First-principles data

Task: estimate the r2SCAN result for an oxygen substitutional on nitrogen in wurtzite AlN (charge -1, atom: Al with 1 O at 1.74 Å and 3 N at 1.87 to 1.89 Å, 1.7 Å from the defect).
Answer: ground-state Bader charge of Al 2.41 e and defect-induced change in the Bader charge on aluminum 0.01 e

Q: What does r2SCAN on r2SCAN+rVV10 geometries give for a surface Al atom (bonded to F and 3 O; 1.6 Å below the adsorbate-free surface's top heavy atom) beside intact adsorbed aniline on F/a-Al$_{2}$O$_{3}$ at 7.2 F atoms nm⁻² (surface coverage 0.90 nm⁻²) (remark: one small patch, and a learned potential made the glass; the surface is metastable, as it has a lower form; a bond of the surface opens)?
A: The ground-state Bader charge of Al is 2.49 e and the atoms-in-molecules (AIM) charge on Al with the core vacancy present and its charge counted is 2.95 e.